| Crystal | Space group | Case | Method | Remark | Result |
|---|---|---|---|---|---|
| perovskite-type CaTiO₃ in which magnesium replaces 1 of the calcium atoms in 8 formula units | - | stress-free, space group Pm, pseudocubic axes a ≤ b ≤ c | r²SCAN+rVV10 | this method missed its lab check; the cell is polar, so this may be a frozen ferroelectric's response | soft-mode frequency along a 97 cm-1; soft-mode frequency along b 79 cm-1; soft-mode frequency along c 141 cm-1; soft-mode share of the ionic permittivity along a 0.24; soft-mode share of the ionic permittivity along b 0.54; soft-mode share of the ionic permittivity along c 0.25 |
| bare Ru(0001) | - | reaction HfCl4 → HfCl3* + Cl* at a full inhibitor layer of 3-hexyne (bound by hexyne → C6H9* + ½ H2; 3.2 per nm²), 1.57 nm² cell | r²SCAN+rVV10 | not checked against measurements; an unconfirmed saddle | transition-state energy (relative to the separated reactants) 0.48 eV; activation barrier (from the adsorbed state) 0.96 eV; shift of the transition-state energy by the inhibitor (inhibited less uninhibited surface, each at its best site) 3.29 eV |
| monoclinic ZrO₂ | P2₁/c, No. 14 | Ta replacing Zr, charge +1, atom: Zr with 7 O at 2.05 to 2.25 Å, 3.9 Å from the defect | PBEsol ΔSCF on r²SCAN geometries | such values missed their lab check, which had only other elements | core-level Zr 3d binding-energy shift (relative to the perfect crystal) 0.24 eV |
| reaction TiCpCl* → Ti(Cp)* + Cl* on Si-terminated C49-TiSi2(021) (axes a < c < b) | - | - | r²SCAN+rVV10//rev-vdW-DF2 | this method puts whole depositions too far uphill; the surface itself rearranges | reaction energy (each species adsorbed separately) -0.27 eV |
| amorphous HfO2 with 6.7 OH per nm² | - | reaction O-[C4H12NSi]* + Ru(EtCp)2 → O-Ru(EtCp)* + [C4H12NSi]EtCp (Ru(EtCp)2 = bis(ethylcyclopentadienyl)ruthenium) at a full inhibitor layer of bis(dimethylamino)dimethylsilane (bound by SiMe2(NMe2)2 + H* → SiC4H12N* + C2H7N; 1.7 per nm²), 1.19 nm² cell, gas at 10 Pa | transition-state theory on rev-vdW-DF2//r²SCAN+rVV10 | not checked against measurements; from a constrained structure, not a true saddle; one patch of a glass that a learned potential made; the final products' energy is unknown; with estimated vibrations | log10 of the net rate per site in s⁻¹, ignoring competing reactions (150 °C) -55.7; log10 of the net rate per site in s⁻¹, ignoring competing reactions (250 °C) -45.4; log10 of the net rate per site in s⁻¹, ignoring competing reactions (350 °C) -38.4 |
| Σ19 (116)[1-10] symmetric tilt grain boundary in bcc Nb | - | - | LAK + Landauer transport | the same calculation in r2SCAN missed its lab check | specific resistance 0.683 fΩ m²; mean electron reflection probability 56.5 %; Landauer conductance per area 0.8275 ×10¹⁵ S/m² |
| reaction of the F⁻ anion with the silicon nitride model compound Si(NH₂)₃-NH₂ to break the Si–N bond under aqueous conditions | - | 3 extra explicit H2O, [etchant] = 1 M, associative pathway | ωB97M-V/SMD//B3LYP-D4 | this method missed its lab check; the change with temperature is unreliable; ωB97M-V's Si-N barriers are far below those from measured etch rates | Gibbs energy barrier at 80 °C (largest rise from the reactants or any minimum reached first) 86.1 kJ/mol; log10 of the Eyring rate per bond in s⁻¹ (80 °C, 1 mol/L of etchant) 0.1 |
| gas-phase reaction Mo(CO)5(SMe2) → Mo(CO)4(SMe2) + CO | - | - | a collision-limit estimate on ωB97M-V//PBE0-D3(BJ) | not checked against measurements | log10 of an upper bound on the high-pressure rate constant in s⁻¹ (200 °C) 2.2; log10 of an upper bound on the high-pressure rate constant in s⁻¹ (300 °C) 4.9; log10 of an upper bound on the high-pressure rate constant in s⁻¹ (400 °C) 6.9 |
| amorphous-phase InGaZnO₄ | - | In atom (bonded to 6 O at 2.09 to 2.47 Å), pristine, quenched model 5 | r²SCAN with semicore states | such values missed their lab check, which had only other elements; a learned potential made the glass | quadrupole coupling C_Q of ¹¹⁵In 163 MHz |
| one Au adatom on unsupported puckered single-layer SnS | - | - | HSE06 hybrid DFT | such sites, shapes and spins missed their lab check | height of the Au atom above the sheet's outer atomic plane (charge 0) 1.21 Å; Bader charge of the Au atom (charge 0) -0.30 e; net spin moment (charge -1) 0.0 μB; distance from the Au atom to its nearest neighbour, S (charge -1) 2.53 Å; height of the Au atom above the sheet's outer atomic plane (charge -1) 1.08 Å; Bader charge of the Au atom (charge -1) -0.47 e |
| gas-phase dissociative electron attachment e⁻ + Si(nPr)F2 → Si(nPr)F⁻ + F | - | - | PBE0-D3(BJ)//ωB97X-D3(BJ) | not checked against measurements | thermochemical threshold energy at 0 K 4.62 eV |
| F/Ge(100), coverage 15.6 F nm⁻², adsorbed on the clean p(2×2) buckled-dimer reconstruction | - | reaction HF(g) → F(surface) + 1/2 H2(g), 1.28 nm² surface cell | rev-vdW-DF2//r²SCAN+rVV10 | r2SCAN+rVV10 missed its lab check on metals; a rebuilt layer, which a real surface needn't reach | mean reaction energy (from zero up to this coverage) -0.56 eV |